Simulation summary

When C_{Sb} in ZnAlSbTe (R3m, no. 160) (defect formation energy minimized over growth conditions) is calculated with r²SCAN+rVV10 with HSE06 band edges, the formation energy with Fermi level in mid gap is 1.53 eV. When Co_{Mg} in ordered Mg0.5Cd0.5Te (Pmc2_1, no. 26) (defect formation energy minimized over growth conditions) is calculated with r²SCAN+rVV10 with HSE06 band edges, the formation energy with Fermi level in mid gap is 0.54 eV. When Ga on Si's site in Ga2Si2O7 (P21/c) (in the growth that favours it most) is calculated with r²SCAN with HSE06 band edges (remark: further charges may be stable), the formation energy with Fermi level in mid gap is 1.32 eV. We ran r²SCAN+rVV10 with HSE06 band edges on Sb_{In} in ordered In0.5Al0.5Sb (P-4m2, no. 115) (defect formation energy minimized over growth conditions) (remark: further charges may be stable) and found that its formation energy with Fermi level in mid gap is 1.42 eV.